DFT results

At the hybrid DFT (HSE06) level, the (10-10) surface of Sc2Pt3Sn in P-3m1, No. 164 (film thickness 4.0 Å) shows a work function Φ of 3.80 eV. According to hybrid DFT (HSE06), the (001) surface of Ti6Ru5Ir in Immm, No. 71 (film thickness 6.5 Å) has a work function Φ of 4.58 eV. At the DFT (r2SCAN) level, the (11-20) surface of ZrNb2MoN4 in P3m1, No. 156 (film thickness 6.0 Å) shows a work function Φ of 3.76 eV. At the DFT (r2SCAN) level, the (11-20) surface of CaAu3Zn3 in P63/m, No. 176 (film thickness 8.3 Å) shows a work function Φ of 4.08 eV. According to BEEF-vdW, the (0001) surface of Ta5W2 in R-3m, No. 166 (film thickness 13.0 Å) has a work function Φ of 4.00 eV. At the DFT (r2SCAN) level, the (10-10) surface of Pt7Au2 in P-31m, No. 162 (film thickness 8.4 Å) shows a work function Φ of 5.31 eV. According to PBEsol+SOC, a slab model of the (110) surface of TiFe2Rh (around 8 Å in thickness) (remark: doubtful) has a work function Φ of 4.62 eV. At the DFT (PBEsol) level, the (10-10) surface of CaIr2RhAl4 in R-3m, No. 166 (film thickness 3.6 Å) shows a work function Φ of 3.98 eV. According to DFT (PBEsol), the (11-20) surface of SrCaAu2Sn2 in P-3m1 (4.8 Å film) has a work function Φ of 3.49 eV. At the BLYP level, the (010) surface of Bi3AsTe3 in P21/m (10.8 Å film) shows a work function Φ of 4.24 eV. At the DFT (r2SCAN) level, the (100) surface of Fe2Zr2CSi2 in C2/m, No. 12 (film thickness 4.0 Å) shows a work function Φ of 4.04 eV. At the DFT-LDA level, the (110) surface of B2 ScAg (film thickness 12.0 Å) shows a work function Φ of 3.28 eV. According to DFT (r2SCAN), the (110) surface of VCo2Ga3 in P4/mmm, No. 123 (film thickness 7.9 Å) has a work function Φ of 4.63 eV. At the MS-B86bl level, the (11-20) surface of Au2SnSb in R3m (6.2 Å film) shows a work function Φ of 4.40 eV. At the HSE12s level, the (100) surface of Co3Ni in Pmmn, No. 59 (film thickness 6.0 Å) shows a work function Φ of 4.44 eV. At the DFT (PBEsol) level, the (100) surface of RuCoNi in C2/m, No. 12 (film thickness 20.9 Å) shows a work function Φ of 4.75 eV. At the hybrid DFT (HSE06) level, the (010) surface of Zr2PtGe in P21/m, No. 11 (film thickness 7.8 Å) shows a work function Φ of 3.76 eV. According to r2SCAN+rVV10, a nanosheet of LuHCl has a work function Φ of 3.14 eV. According to BLYP, the (111) surface of L12 titanium trialuminide (film thickness 6.8 Å) has a work function Φ of 4.10 eV. According to DFT (PBEsol), a slab model of the (110) surface of SrCaAg2 (t ≈ 11 Å, outermost Ca atoms replaced with Y) has a work function Φ of 2.84 eV. At the DFT-LDA level, the (110) surface of NiCu4 in I4/m, No. 87 (film thickness 11.9 Å) shows a work function Φ of 4.77 eV. According to DFT (r2SCAN), the (010) surface of Co2AgCu2Al5 in Cm, No. 8 (film thickness 8.0 Å) has a work function Φ of 4.66 eV. According to DFT (r2SCAN), the (11-20) surface of PdAgSn2 in P-3m1, No. 164 (film thickness 10.4 Å) has a work function Φ of 4.48 eV. At the DFT (PBEsol) level, the (010) surface of HfNb2MoC4 in C2/m (6.3 Å film) shows a work function Φ of 3.99 eV.